First-principles data

Within r2SCAN, static, by perturbation theory, MgSb2B2F14 [R3] is found to have a static powder d_eff of 1.49 pm/V and a largest zero-frequency second-harmonic coefficient d for co-polarized fields of 2.16 pm/V.
Within r²SCAN, the (11-2) face of Sr5Ge2N6 [C2/c] is found to have a valence band maximum below the vacuum level of 2.95 eV.
Within G0W0@r2SCAN (with r2SCAN's spin-orbit coupling added), 1T-SnSe2 [P-3m1] is found to have a calculated direct bandgap E_g,dir (G0W0 with SOC) of 1.62 eV and a calculated G₀W₀+SOC gap difference E_g(direct) − E_g(fundamental) of 0.55 eV.
Within r2SCAN+rVV10, SbAsSe3 [R3m] is found to have a net spin moment of 0.00 μ_B/atom.
Within r²SCAN, Ta5As4Se [P-6m2] is found to have a formation energy per atom of -0.60 eV atom⁻¹.
Within HSE, half-Heusler InLiSi is found to have a calculated E_g (direct) of 1.09 eV.
Within r²SCAN, the (201) face of V2U2C3 [C2/m] is found to have an E_surf of 2.10 J/m².
Cd2SiO4 [Fddd] was studied in HSE06 with spin-orbit coupling where it matters, where its conduction-band effective mass equals 0.33 m_e.